{"formula": "CaCl6In2Mg", "sg": "R-3", "xc": "r2SCAN+rVV10 shifted to the HSE06 gap", "refractive index extrapolated to infinite wavelength": 1.93, "optical dielectric constant": 3.73, "index of refraction at 589 nm": 1.99, "birefringence Δn at long wavelengths": 0.009, "Δn at 589 nm": 0.006, "Abbe number V_d": 21}